DFT results

When a neutral Va_V center in Li2VO2 (space group C2/m, monoclinic) (vs. pure elements, 30 atoms/cell) is calculated with GGA-PBEsol (remark: doubtful: the cell's symmetry or starting geometry may have kept it from a lower structure), the formation energy is -2.33 eV.
When a neutral Vac_Hf center in HfTiN (space group Pmn21, orthorhombic) (vs. pure elements, 24 atoms/cell) is calculated with GGA-PBE, the formation energy is 3.45 eV.